formula, case, functional, remark, result
GaP (F-43m) with S on 6.25% of the P sites (1.5×10²¹ cm⁻³), "periodic array of neutral dopants, at the undoped r2SCAN lattice", r²SCAN, "not checked against measurements; rough, as the carriers share unlike valleys", average relative lattice constant change expected on relaxing the supercell 0.035 %; linear lattice dilation per unit dopant density 0.23 Å^3; calculated energy gap change attributable purely to doping-induced lattice strain 0.002 eV
bromine-doped 2H-WSe₂ (P63/mmc) at a doping level of 6.7×10²⁰ atoms/cm³ (2.08% Se-site substitution), "bulk layered crystal, periodic array of neutral dopants, at the undoped r2SCAN+rVV10 lattice", r2SCAN+rVV10, "not checked against measurements; rough, as the carriers share unlike valleys", average relative lattice constant change expected on relaxing the supercell -0.063 %; c-axis lattice strain upon cell relaxation -0.053 %; strain ⊥ c expected on cell optimisation -0.068 %; linear lattice dilation per unit dopant density -0.94 Å^3; calculated energy gap change attributable purely to doping-induced lattice strain -0.002 eV